When TbGeBi in Cmcm is calculated with HSE06, the density of states within about 0.2 eV of the Fermi level is 0.309 states/eV per atom, the spin polarisation near the Fermi level is -0.02 % and the largest spin moment on one atom is 6.085 μB.
We ran r²SCAN on FeNi2Te4 in C2/m and found that its volume is 19.9 Å³ per atom.
We ran r²SCAN on In2AlGaTe6 in P1 and found that its bulk modulus is 24 GPa.
We ran LDA on CsK2Br3 in Immm and found that its mean electron effective mass is 0.37 electron masses.
When In2Al2NAs3 in Cm is calculated with r²SCAN (remark: without LO-TO splitting), the highest zone-center phonon frequency is 479 cm⁻¹.
We ran BEEF-vdW on Cd2ZnS2Te in P3m1 (remark: without LO-TO splitting) and found that its highest zone-center phonon frequency is 277 cm⁻¹.
When MgBe2ZnS4 in P-42m (-1% biaxial strain in the (001) plane) is calculated with HSE06, the lowest optical phonon at the zone centre (negative if imaginary) is 119.4 cm⁻¹.
We ran PET-OMAD-S+D3(BJ) (machine-learned potential) on Ga5Al2SbAs6 in R3m and found that its bulk modulus is 68 GPa.
We ran r²SCAN on La2Ag2O5 in C2/m and found that its lattice constant a is 13.18 Å, its lattice constant b is 4.251 Å, its lattice constant c is 5.228 Å, its density is 6.960 g/cm³, its mean distance to the nearest neighbour is 2.158 Å and its β of the conventional cell is 110.8 °.
We ran HSE06 on PdAu2In in P4/mmm and found that its density of states within about 0.2 eV of the Fermi level is 0.346 states/eV per atom and its mean Fermi velocity is 8.664 10⁵ m/s.
When Ti2Ir3Ga in P4/mmm is calculated with PBEsol, the density of states within about 0.2 eV of the Fermi level is 1.040 states/eV per atom.
When BaSn2Te3 in P-3m1 is calculated with TM, the mean electron effective mass is 0.19 electron masses.
When TaBiO5 in C2/c (on the lattice of VBiO5) is calculated with PBEsol (remark: doubtful), the mean electronic relative permittivity is 4.460 and the long-wavelength refractive index (mean over directions) is 2.112.
When Ga4AlN4P in R3m is calculated with r²SCAN, the calculated band gap is 0.00 eV.
We ran PET-MAD-S 1.6 (machine-learned potential) on Ca4TeO3 in Pm-3m and found that its shear modulus (Hill average) is 49.66 GPa, its Young's modulus (Hill average) is 119.7 GPa, its highest zone-centre vibration of the computed cell is 420.4 cm⁻¹, its Poisson's ratio (Hill average) is 0.205, its longitudinal speed of sound in a polycrystal is 6.124 km/s and its transverse speed of sound in a polycrystal is 3.731 km/s.
When SrMgZn2F8 in Cmmm (+0.8% biaxial strain in the (001) plane) is calculated with r²SCAN, the lattice constant a is 6.746 Å, the lattice constant b is 7.088 Å, the lattice constant c is 6.607 Å, the density is 4.149 g/cm³, the mean distance to the nearest neighbour is 2.055 Å and the shortest distance from Zn to its first shell of neighbours is 1.980 Å.